Calculated properties

compound & space group & theory & ΔE$_f$ [eV/atom] \\
\hline
NaAg$_2$CrCl$_6$ & P2$_1$/c & r2SCAN+U & -1.22 \\
Ba2RhPtIn4 & Amm2 & DFT (r2SCAN) & -0.69 \\
NbCrMn & Imma & DFT (r2SCAN) & 0.07 \\
LiTlNpSe$_3$ & Cmcm & r2SCAN+rVV10 & -1.28 \\
LaInAl & Immm & DFT (r2SCAN) & -0.59 \\
BaYbCu$_2$P$_2$ & P$\bar{3}$m1 & DFT (r2SCAN) & -0.97 \\
Cs$_3$Cd$_2$Br$_5$Cl$_2$ & I4/mmm & r2SCAN+rVV10 & -1.67 \\
NaYSn$_2$Br$_8$ & P2/m & r2SCAN+rVV10 & -1.39 \\
Pd$_2$Cu$_2$Sb & R$\bar{3}$m & DFT (r2SCAN) & -0.18 \\
PtZnBi & F$\bar{4}$3m & DFT (r2SCAN) & -0.29 \\
C$_5$H$_{11}$N$_3$S & P2$_1$/c & r2SCAN+rVV10 & -0.14 \\
Sr$_3$PtGa$_{10}$O$_{20}$ & C2/m & DFT (r2SCAN) & -2.21 \\
Rb$_4$IrO$_6$ & R$\bar{3}$c & DFT (r2SCAN) & -1.25 \\
Ni$_{12}$Ge$_3$Si & P4/mmm & DFT (r2SCAN) & -0.29 \\
Sr$_2$PtGa & P2$_1$/m & DFT (r2SCAN) & -0.74 \\
K$_2$YGaI$_6$ & R3 & r2SCAN+rVV10 & -1.36 \\
C17H18N2O3 & P-1 & r2SCAN+rVV10 & -0.14 \\
TiV$_6$Fe$_2$ & C2/m & DFT (r2SCAN) & -0.06 \\
TiNbC & R$\bar{3}$m & DFT (r2SCAN) & -0.63 \\
rhodium(III) oxide hydroxide & Pmn2$_1$ & DFT (r2SCAN) & -1.02 \\
V$_2$RuGa & Immm & DFT (r2SCAN) & -0.34 \\
Sc$_2$Pt$_2$Al$_3$Si & Cm & DFT (r2SCAN) & -1.03 \\
NaTl2CdCl5 & Cmc21 & r2SCAN+rVV10 & -1.47 \\
Ca6As2PBr3 & C2/m & r2SCAN+rVV10 & -1.80 \\
Cs$_3$RbCo$_2$Br$_8$ & P$\bar{3}$m1 & r2SCAN+U+rVV10 & -1.44 \\
BaSr$_2$Po$_3$ & P$\bar{3}$m1 & r2SCAN+rVV10 & -1.79 \\
TiMoCrMn & F$\bar{4}$3m & DFT (r2SCAN) & 0.04 \\
LiCeSb$_2$ & P4/nmm & r2SCAN+rVV10 & -0.95 \\
La$_3$Y$_2$Ir$_2$ & C2/m & DFT (r2SCAN) & -0.58 \\
CeY$_2$S$_5$ & Cmcm & r2SCAN+rVV10 & -2.18 \\
CsRbTcO$_4$ & P2$_1$/m & DFT (r2SCAN) & -1.83 \\
Rb5PSe4Cl2 & Amm2 & r2SCAN+rVV10 & -1.39 \\